Simulation summary

## Cs–Pt pair (neutral atoms, isolated), lowest state identified, spin-unrestricted SCF
scalar-relativistic r2SCAN results
net number of unpaired spins (1.6 Å apart): 1
net number of unpaired spins (1.8 Å apart): 1
net number of unpaired spins (2 Å apart): 1
net number of unpaired spins (2.2 Å apart): 1
net number of unpaired spins (2.4 Å apart): 1

## indium gallium zinc oxide (InGaZnO4) (space group P2/m), zinc-on-gallium antisite (Zn_Ga), no cation disorder, net spin moment per supercell 1 μB in charge state 0 and 0 μB in charge state -1
DD-r2SCAN + one-dimensional multiphonon theory with HSE06 coupling results
remark: the carrier changes its orbital on the way; from an extrapolated curve; other routes probably dominate; such values missed their lab check badly, and real capture can be far faster
direct multiphonon capture cross-section at 300 K (hole capture at charge -1): 1.1e-15 cm²

## an interstitial H2 molecule in amorphous In-Ga-Zn oxide (In:Ga:Zn = 3:1:1), mean over sites beside voids
HSE06 + transition-state theory with r2SCAN prefactors results
remark: a learned potential made the glass; not checked against measurements
log10 of the lowest-barrier hop's rate per second (charge 0, from H2 to one H on metal and a hydroxyl, at 100 °C): 5.6
log10 of the lowest-barrier hop's rate per second (charge 0, from H2 to one H on metal and a hydroxyl, at 250 °C): 7.5
log10 of the lowest-barrier hop's rate per second (charge 0, from H2 to one H on metal and a hydroxyl, at 400 °C): 8.5

## *CH2CHCH2 → *CH2CHCH + *H on NiSi2(111) (Si-terminated)
r2SCAN+rVV10//rev-vdW-DF2 results
remark: not checked against measurements
reaction energy (each species adsorbed separately): 0.10 eV